Simulation summary

1. freestanding Hf0.5Zr0.5O2 membrane with (101) faces and 8 cation layers, derived from the polar oIII polymorph (Pca2_1), polar axis c, Hf and Zr in alternate planes, with 1 × (F⁻ added on the positive face and H⁺ added on the negative face) per 37 Å² cell: one-shot HSE06 on r2SCAN+rVV10 orbitals and geometries (remark: not checked against measurements; sensitive to the arrangement of H; the k-mesh can miss a band edge) bulk-based EA of the positively polarized surface 2.01 eV, depth of the bulk conduction band minimum below the vacuum level of the negative polar face 1.17 eV
2. m-HfO2 (100) slab in vacuum (P21/c, 6 cation layers), at -1.5% biaxial strain, bare: HSE06 on r2SCAN+rVV10 geometries (remark: not checked against measurements; the k-mesh can miss a band edge) mean electron affinity χ of the two faces, referenced to the bulk conduction band minimum 2.85 eV
3. a free-standing (112) film of 8 cation layers cut from tetragonal (P42/nmc) ZrO2, indexed on a 3.6 × 3.6 × 5.2 Å cell, at -3% biaxial strain, bare: one-shot HSE06 on r2SCAN+rVV10 orbitals and geometries (remark: not checked against measurements; it may have no barrier to the lower form; only metastable; the k-mesh can miss a band edge) mean electron affinity χ of the two faces, referenced to the bulk conduction band minimum 2.06 eV
4. unsupported slab model of β-Ga2O3(001) built from 4 cation layers of the C2/m crystal, indexed on a 12.2 × 3.0 × 5.8 Å cell, bare: r2SCAN+rVV10 (remark: not checked against measurements; it may have no barrier to the lower form; only metastable; the k-mesh can miss a band edge) bulk-based electron affinity of the surface with the higher vacuum level 6.54 eV, electron affinity χ of the lower-E_vac face, referenced to the bulk conduction band minimum 5.12 eV
5. a free-standing (100) film of 2 cation layers cut from α-PbO2-type (Pbcn) TiO2, indexed on a 4.5 × 5.5 × 4.9 Å cell, bare: one-shot HSE06 on r2SCAN+rVV10 orbitals and geometries (remark: not checked against measurements; the film left that phase as it relaxed, and what it became depends on the search; one-shot gaps come out too wide in this compound; the k-mesh can miss a band edge) electron affinity averaged over both surfaces 3.80 eV, computed electronic band gap (counting any surface states) 5.1 eV
6. free-standing (100) film of 8 cation layers cut from body-centred tetragonal (P42/mnm) GaN, indexed on a 5.5 × 5.5 × 3.2 Å cell, bare: one-shot HSE06 on r2SCAN+rVV10 orbitals and geometries (remark: not checked against measurements; the k-mesh can miss a band edge) mean electron affinity χ of the two faces, referenced to the bulk conduction band minimum 3.33 eV